Calculated properties

r2SCAN+rVV10 with HSE06 band edges run on Fddd RuAl₂(101)/Pnnm CaBr₂(100) heterojunction finished: hole barrier from RuAl₂ into CaBr₂ = 3.28 eV, electron barrier from CaBr₂ into RuAl₂ = -2.01 eV
r2SCAN+rVV10 with HSE06 band edges run on P4₂/nmc HfO₂(001)/I4̄2m Cu₂CdGeSe₄(001) heterojunction finished: hole barrier from HfO₂ into Cu₂CdGeSe₄ = -4.10 eV, electron barrier from Cu₂CdGeSe₄ into HfO₂ = 1.38 eV